First-principles data

Q: What does HSE06 on r²SCAN geometries give for an O atom (bonded to 2 In and 1 Zn; to 2 In and 2 Zn without the defect; 2.93 Å from the defect) at an O vacancy holding one H (charge -1; as H on metal; the missing O was bonded to 2 In and 1 Zn; nearest metals In at 1.9 Å, In at 2.0 Å, In at 2.6 Å, Ga at 3.2 Å and Ga at 3.3 Å) in amorphous phase of InGaZnO4 (270 K/ps quench) (remark: such values missed their lab check; a learned potential made the glass; metals trap two of the electrons, and in HSE06 such forms are almost never as stable as charge +1; includes a lasting rearrangement of the glass)?
A: The nuclear quadrupole coupling constant C_Q of ¹⁷O is 4.82 MHz.